{"formula": "CrPt2Pd", "sg": "P4/mmm", "case": "Mn_{Cr}, 1 out of 8", "xc": "GGA-PBEsol", "density of states within about 0.4 eV of the Fermi energy [states/eV per atom]": 1.114, "spin polarization around the Fermi energy [%]": 54.64, "largest local magnetic moment (spin contribution) [μ_B]": 3.778}
{"formula": "CaZn11", "sg": "I4_1/amd", "case": "v_{Zn}^{0} (site 1 of 3), supercell of 24 atoms", "xc": "HSE06", "density of states within about 0.4 eV of the Fermi energy [states/eV per atom]": 0.194}
{"formula": "cubic zirconium(III) nitride", "xc": "GGA-PBEsol", "density of states within about 0.4 eV of the Fermi energy [states/eV per atom]": 0.324}
{"formula": "Nb4GaC3", "sg": "P6_3/mmc", "case": "Hf_{Nb} (3-fold site), 4.17% Hf substitution", "xc": "GGA-PBEsol", "density of states within about 0.4 eV of the Fermi energy [states/eV per atom]": 0.271}
{"formula": "Zr4Co7Ge3Si3", "sg": "R3m", "case": "Co_{Zr}^{0} (13-fold site), supercell of 34 atoms", "xc": "optPBE-vdW", "density of states within about 0.4 eV of the Fermi energy [states/eV per atom]": 0.551, "spin polarization around the Fermi energy [%]": -4.18, "net magnetic moment of the simulation cell (spin only) [μ_B]": 2.602, "largest local magnetic moment (spin contribution) [μ_B]": 1.381}
{"formula": "SrMg2Ag2Sn2", "sg": "R-3m", "case": "neutral Sr-on-Mg antisite, 28-atom cell", "xc": "HISS", "density of states within about 0.4 eV of the Fermi energy [states/eV per atom]": 0.201}
{"formula": "Ge2Si5C", "sg": "P3m1", "case": "Ga_{Si} (site 3 of 5), 5% Ga substitution", "xc": "HSE06", "density of states within about 0.4 eV of the Fermi energy [states/eV per atom]": 0.068}
{"formula": "Sn3Si7", "sg": "Imm2", "case": "neutral Sn vacancy (site 1 of 3), 30-atom cell", "xc": "r²SCAN", "density of states within about 0.4 eV of the Fermi energy [states/eV per atom]": 0.097}
{"formula": "Ni3Cu4", "sg": "R3m", "xc": "r²SCAN", "density of states within about 0.4 eV of the Fermi energy [states/eV per atom]": 0.708, "spin polarization around the Fermi energy [%]": -51.92, "largest local magnetic moment (spin contribution) [μ_B]": 0.732}
{"formula": "RuPtO4", "sg": "P2_1/c", "xc": "HSE06", "density of states within about 0.4 eV of the Fermi energy [states/eV per atom]": 0.096}
{"formula": "Mg3AgIn", "sg": "Pm-3m", "case": "neutral Ag vacancy, 30-atom cell", "xc": "r²SCAN", "density of states within about 0.4 eV of the Fermi energy [states/eV per atom]": 0.318}
{"formula": "Mg2Pd9Au", "sg": "P4/mmm", "xc": "r2SCAN+SOC", "density of states within about 0.4 eV of the Fermi energy [states/eV per atom]": 0.812}
{"formula": "WPt6In", "sg": "P4/mmm", "case": "Ga substituting for In, 1 in 4", "xc": "GGA-PBEsol", "density of states within about 0.4 eV of the Fermi energy [states/eV per atom]": 0.645}
{"formula": "La2Ag4InGa3", "sg": "P-4m2", "case": "v_{Ga}^{0} (4-fold site), supercell of 30 atoms", "xc": "HSE06", "density of states within about 0.4 eV of the Fermi energy [states/eV per atom]": 0.517}
{"formula": "D019 MoCo3", "xc": "LDA", "density of states within about 0.4 eV of the Fermi energy [states/eV per atom]": 0.961, "largest local magnetic moment (spin contribution) [μ_B]": 0.000}
{"formula": "MoPt6Pd", "sg": "P4/mmm", "case": "Ga_{Pt} (next to 4 Pd and 8 Pt), 1 out of 24", "xc": "HSE06", "density of states within about 0.4 eV of the Fermi energy [states/eV per atom]": 0.615}